DFT results

Ag1 Co1 In1 Pd1 (No. 156) by PBE → volume 16.6 Å³/atom